Task: estimate the r2SCAN+rVV10 result for B0.61P0.22Ca0.17O1.635 glass (remark: a learned potential made the glass).
Answer: dens. 2.43 g/cm3

Q: What does a learned potential give for Ge32S23.1Se44.9 glass?
A: The ρ_mass is 3.437 g/cm3, the atomic density (N) is 31.318 atoms/nm³ and the average number of nearest neighbors per atom is 2.647.

Q: What does r2SCAN+rVV10 give for Al0.67Y0.33OxNy glass (N/(N+O) = 0.28) (remark: a learned potential made the glass)?
A: The mass density ρ_m is 3.898 g/cm3, the Young's modulus (Y) is 135.710 GPa, the average cation coordination is 4.846, the bond length averaged over all bonds is 2.042 Å and the formation energy per atom is -2.840 eV/atom.

Task: estimate the r2SCAN+rVV10 result for Hf0.7Ba0.18Ti0.12O1.82 glass (remark: a learned potential made the glass).
Answer: dens. 7.84 g/cm3

Q: What does r2SCAN+rVV10 give for amorphous Al59Ti32Hf9 oxide (remark: a learned potential made the glass)?
A: The mass density ρ_m is 4.053 g/cm3, the Young's modulus (Y) is 143.145 GPa, the average cation coordination is 5.089, the bond length averaged over all bonds is 1.890 Å and the formation energy per atom is -3.284 eV/atom.

Task: estimate the r2SCAN+rVV10 result for amorphous Si oxynitride with 55% N (remark: a learned potential made the glass).
Answer: dens. 2.82 g/cm3

Task: estimate the r2SCAN+rVV10 result for Sn0.7In0.24Ga0.06O1.85 glass (remark: a learned potential made the glass).
Answer: mass density ρ_m 6.586 g/cm3, Young's modulus (Y) 123.407 GPa, average cation coordination 5.754, bond length averaged over all bonds 2.078 Å and formation energy per atom -1.770 eV/atom

Q: What does r2SCAN+rVV10 give for Si39Te61 glass (remark: a learned potential made the glass)?
A: The dens. is 4.30 g/cm3.